When the orthorhombic O4SiTi(010) surface (space group #65) (9.5-Å-thick slab) is calculated with PBE, the mean distance to the nearest neighbour is 1.836 Å, the distance between the film's outermost nuclei is 8.711 Å and the shortest distance between two atoms is 1.721 Å.
We ran r²SCAN on the orthorhombic O4SiSn(010) surface (space group #65) (16.1-Å-thick slab) and found that its mean distance to the nearest neighbour is 1.841 Å, its distance between the film's outermost nuclei is 15.26 Å and its shortest distance between two atoms is 1.737 Å.
We ran PBE on a thin film exposing the (11-20) face of calcium silicide (CaSi2) (thickness ~8 Å, Ba replacing the outermost Ca atoms) and found that its mean distance to the nearest neighbour is 2.628 Å, its height between the outermost atoms is 6.863 Å and its distance from a replaced site to the nearest atom of the rest of the film is 3.317 Å.
We ran rev-vdW-DF2 on a two-dimensional crystal of hexagonal BN (space group #187) (4-layer) and found that its mean distance to the nearest neighbour is 1.450 Å, its height between the outermost atoms is 9.844 Å and its mean spacing of the layers is 3.281 Å.
When a (0001) slab of rhombohedral aluminum gallium oxide (AlGaO3) (space group #148) (8.8-Å-thick slab) is calculated with PBEsol, the mean distance to the nearest neighbour is 1.855 Å, the distance between the film's outermost nuclei is 6.869 Å and the shortest distance between two atoms is 1.775 Å.
We ran PBEsol on a (100) slab of orthorhombic thorium cobalt nitride (Th2CoN3) (space group #71) (5.3-Å-thick slab) and found that its mean distance to the nearest neighbour is 2.063 Å, its distance between the film's outermost nuclei is 3.396 Å and its shortest distance between two atoms is 1.875 Å.
When the (010) surface of Al4PAs2Sb (space group Cm) (6.1 Å film) is calculated with PBEsol, the mean distance to the nearest neighbour is 2.430 Å, the distance between the film's outermost nuclei is 4.880 Å and the shortest distance between two atoms is 2.328 Å.
We ran PBE on the α-Co2Si(100) surface (7.3-Å-thick slab) and found that its mean distance to the nearest neighbour is 2.304 Å, its distance between the film's outermost nuclei is 6.469 Å and its shortest distance between two atoms is 2.249 Å.
We ran PBE on the CdSb-type AsZn(010) surface (11.0-Å-thick slab) and found that its mean distance to the nearest neighbour is 2.475 Å, its distance between the film's outermost nuclei is 9.089 Å and its shortest distance between two atoms is 2.449 Å.
When the (001) surface of RuO2 (space group P42/mnm) (6.2 Å film) is calculated with PBEsol, the mean distance to the nearest neighbour is 1.855 Å, the distance between the film's outermost nuclei is 4.527 Å and the shortest distance between two atoms is 1.821 Å.
When the (010) surface of TiTaGe2 (space group Amm2) (6.0 Å film) is calculated with PBEsol, the mean distance to the nearest neighbour is 2.602 Å, the distance between the film's outermost nuclei is 4.402 Å and the shortest distance between two atoms is 2.570 Å.
When a (110) slab of tetragonal niobium phosphide (NbP) (space group #109) (3.5-Å-thick slab) is calculated with PBE, the mean distance to the nearest neighbour is 2.462 Å, the distance between the film's outermost nuclei is 2.793 Å and the shortest distance between two atoms is 2.440 Å.